[MACE-MPA-0 (machine-learned potential)] orthorhombic ScCdInO4 in Imma, #74: E_f = -2.27 eV per atom
[PBEsol] tetragonal Ag8O3S in P-42m, #111: E_f = -0.06 eV per atom
[PBE] cubic TiOSe in F-43m, #216: E_f = -1.05 eV per atom
[r2SCAN] trigonal GeIn3SbS7 in P3m1, #156 (remark: doubtful: it includes the strain energy of another functional's geometry): E_f = -0.53 eV per atom
[PBEsol] tetragonal YSi2TaO8 in I-4m2, #119 (remark: doubtful: it includes the strain energy of another functional's geometry): E_f = -3.07 eV per atom
[PW91] trigonal barium hafnium sulfide in P3m1, #156 (remark: doubtful: it includes the strain energy of another functional's geometry): E_f = -1.60 eV per atom
[PBE+D3(BJ)] trigonal TaReS2Se2 in P3m1, #156: E_f = -0.63 eV per atom
[SCAN] hexagonal TaNi6Ge3Si3 in P-6m2, #187 (remark: doubtful: it includes the strain energy of another functional's geometry): E_f = -0.36 eV per atom
[LDA] ZrMoH in Amm2: E_f = -0.23 eV per atom
[PBE] hexagonal V3Te2Se in P-6m2, #187 (remark: doubtful: it includes the strain energy of another functional's geometry): E_f = -0.04 eV per atom
[r2SCAN+rVV10] trigonal Ga5AlN6 in P3m1, #156: E_f = -0.87 eV per atom
[MACE-MPA-0 (machine-learned potential)] hexagonal ordered Si0.5Sn0.5 in P6_3/mmc, #194: E_f = 0.40 eV per atom
[RPBE] trigonal KTlCl2 in P-3m1, #164: E_f = -1.51 eV per atom
[LDA] Mn3Pd in Pmm2: E_f = 0.09 eV per atom
[PBEsol] tetragonal LaIrSi3 in I4mm, #107: E_f = -0.86 eV per atom
[PBEsol] monoclinic CoNiGeSi in Pm, #6: E_f = -0.48 eV per atom